HSE06@PBE run on lithium hydroxide in P4/nmm, no. 129, atomically thin sheet, 3 monolayers finished: computed band gap = 5.5 eV